Y2CuZnSb2O2 (P-4m2)
functional: DFT-HSE06
density of states within about 0.2 eV of the Fermi level: 0.126 states/eV per atom

YPd$_2$Al (No. 166)
functional: PBEsol+SOC
density of states within about 0.2 eV of the Fermi level: 0.527 states/eV per atom
mean Fermi velocity: 5.968 10⁵ m/s

Ta$_2$Al (No. 189)
functional: DFT-HSE06
density of states within about 0.2 eV of the Fermi level: 0.785 states/eV per atom

FeCo$_2$PdN (No. 123), applied [110]–[001] shear of +3.38%
functional: DFT (LDA)
density of states within about 0.2 eV of the Fermi level: 1.073 states/eV per atom
spin polarisation near the Fermi level: -53.19 %
largest spin moment on one atom: 2.540 μB